Task: estimate the DFT (PBEsol) result for the band of the O-H stretch of OH bonded to Si (one mode per cell) at the reacting site after the step O-SiMe3* + BCl3 → O-BCl2* + SiMe3Cl (earlier: SiMe3(NMe2) binds at O-H and loses NMe2 as HNMe2) on (101)-oriented alpha-cristobalite SiO2 with 4.9 Q3 Si-OH surface sites per nm² (simulation cell of 1.6 nm²) (remark: not checked against measurements; the product may have lower forms).
Answer: surface-normal component of the infrared intensity per cell 9.3 km/mol

Task: estimate the rev-vdW-DF2 result for the band of the O-H stretch of weakly hydrogen-bonded OH bonded to two Hf (one mode per cell) at the reacting site after the step O-H* + MoO2Cl2 → O-MoO2Cl* + HCl on OH-terminated monoclinic HfO2(001) (7.6 bridging OH nm⁻²) (simulation cell of 1.1 nm²) (remark: not checked against measurements; the product may have lower forms).
Answer: surface-normal component of the infrared intensity per cell 33 km/mol